Simulation summary

With DFT-r2SCAN, we obtain for a neutral Hg vacancy (site 2 of 2) in Cd4Hg2Se3Te3 in Pm (24-atom cell) a mean outward shift of the defect site's first shell of neighbours of -0.244 Å and a largest shift of a host atom of 0.340 Å.
Calculations on a neutral molybdenum monovacancy (v_Mo) (next to 2 S and 4 Se) in Mo3VS6Se2 in Cm (24-atom cell) with r2SCAN+D3(BJ) (remark: doubtful: the cell, or its vacuum, may be too small for this result) yield a mean outward shift of the defect site's first shell of neighbours of 0.015 Å and a largest shift of a host atom of 0.486 Å.
Calculations on a neutral platinum monovacancy (V_Pt) in Rh5Pt in P-62m (36-atom cell) with DFT-r2SCAN yield a mean outward shift of the defect site's first shell of neighbours of -0.075 Å and a largest shift of a host atom of 0.080 Å.
With r2SCAN+D3(BJ), we obtain for a neutral hafnium monovacancy (V_Hf) (site 2 of 2) in ordered Hf0.8Zr0.2Se2 in C2/m (45-atom cell) (remark: doubtful: the cell, or its vacuum, may be too small for this result) a mean outward shift of the defect site's first shell of neighbours of 0.042 Å and a largest shift of a host atom of 0.642 Å.
Calculations on a neutral selenium antisite on the tellurium site (Se_Te) (site 1 of 2) in ordered Sc3SiTe1.5Se0.5 in P-1 (36-atom cell) with DFT-r2SCAN yield a mean outward shift of the defect site's first shell of neighbours of -0.117 Å and a largest shift of a host atom of 0.137 Å.
Calculations on a neutral Se-on-Zn antisite (site 5 of 5) in MgZn5S4Se2 in Cm (24-atom cell) with DFT-r2SCAN yield a mean outward shift of the defect site's first shell of neighbours of 0.175 Å and a largest shift of a host atom of 0.249 Å.
Calculations on a neutral chromium monovacancy (V_Cr) in LaCr6S8 in R-3 (30-atom cell) with DFT-PBEsol (remark: doubtful) yield a mean outward shift of the defect site's first shell of neighbours of 0.010 Å and a largest shift of a host atom of 0.106 Å.
Calculations on a neutral Te vacancy (site 1 of 4) in AsTe2 in P21 (36-atom cell) with r2SCAN+D3(BJ) yield a mean outward shift of the defect site's first shell of neighbours of 0.101 Å and a largest shift of a host atom of 0.604 Å.
Calculations on a neutral tin monovacancy (V_Sn) (site 2 of 3) in ZrSn3S7Se in P3m1 (36-atom cell) with r2SCAN+D3(BJ) yield a mean outward shift of the defect site's first shell of neighbours of 0.184 Å and a largest shift of a host atom of 0.898 Å.
Calculations on a neutral Zn-on-Cu antisite (site 3 of 3) in Pt2Cu5Zn in Pbam (32-atom cell) with DFT-r2SCAN yield a mean outward shift of the defect site's first shell of neighbours of 0.013 Å and a largest shift of a host atom of 0.050 Å.
With DFT-r2SCAN, we obtain for a neutral palladium monovacancy (V_Pd) (site 1 of 2) in Pd3Au12In in P4/mmm (32-atom cell) a mean outward shift of the defect site's first shell of neighbours of -0.031 Å and a largest shift of a host atom of 0.049 Å.
Calculations on a neutral silver antisite on the copper site (Ag_Cu) in Ag5Cu2 in C2/m (35-atom cell) with DFT-r2SCAN yield a mean outward shift of the defect site's first shell of neighbours of 0.066 Å and a largest shift of a host atom of 0.125 Å.